Calculated properties

With HSE06 on r2SCAN geometries, we obtain for an O atom (bonded to 1 Ga and 2 Zn; 3.78 Å from the defect) at interstitial H (charge +1; as a hydroxyl; nearest metals Zn at 2.4 Å, Zn at 2.4 Å, Ga at 2.7 Å, In at 2.9 Å and Zn at 3.4 Å) in amorphous InGaZnO4 of low density (4.75 g/cm³) (remark: such values missed their lab check; a learned potential made the glass) a quadrupole coupling C_Q of ¹⁷O of 4.20 MHz.